| formula | symmetry | case | measured | method | result |
|---|---|---|---|---|---|
| monoclinic Bi1 O2 | C2/c | (001) biaxial strain, ε = +1% | - | LDA | m_e* 0.64 m_e |
| monoclinic S1 Sc5 Se4 Si1 | C2/m | (001) biaxial strain, ε = -3% | - | PET-OMAD-S (machine-learned potential) | volume 19.9 Å3/atom |
| trigonal Ba1 Ge2 | P-3m1 | - | Ba1 Ge2 (orthorhombic, Pnma): band gap 1.0 eV | PBEsol+D3(BJ) | computed band gap 0.00 eV |
| cubic Li1 Nb1 Rh1 Tl1 | F-43m | - | - | optB88-vdW | m_e* 0.33 m_e |
| orthorhombic Al1 As2 In3 Sb2 | Pmm2 | - | - | PBEsol | lowest optical phonon frequency at Γ (imaginary shown as negative) 32.08 cm-1 |
| anti-Ruddlesden–Popper Ca4Bi2O | - | applied [001]–[100] shear of +3.6% | - | PBEsol | computed band gap 0.65 eV |
| monoclinic C6H10S2 | P21/c | (001) biaxial strain, ε = -0.75% | - | HSE06+D3 | longest C bond length in the first coordination shell 1.095 Å |
| Sc3S2 | R-3m | - | - | r2SCAN | N(E) within ~0.2 eV of E_F 0.848 states/eV per atom |
| monoclinic Al1 Ga3 N4 | Cm | - | - | LDA | volume 11.0 Å3/atom |
| rhombohedral K2 P2 Rb2 Zn1 | R-3m | - | - | PBEsol | volume 35.2 Å3/atom |
| trigonal Cd2 Mg1 S1 Se2 | P-3m1 | - | - | r2SCAN | heat of formation -0.93 eV/atom |
| rhombohedral S1 Sc2 Te1 | R3m | - | - | PET-OMat-S (machine-learned potential) | lowest optical phonon frequency at Γ (imaginary shown as negative) 138.3 cm-1 |
| orthorhombic Mg3 Mo1 N4 | Pmn21 | (010) biaxial strain, ε = +1.5% | - | r2SCAN | m_e* 2.39 m_e |
| orthorhombic Ag1 F5 Mg2 | Cmcm | - | - | PET-MAD-S 1.6 (machine-learned potential) | heat of formation -3.15 eV/atom |
| trigonal Br1 H3 Yb2 | P-3m1 | - | - | r2SCAN | volume 13.9 Å3/atom |
| rhombohedral Cu1 O3 Pt1 | R-3 | - | - | sX-LDA | computed band gap 0.00 eV |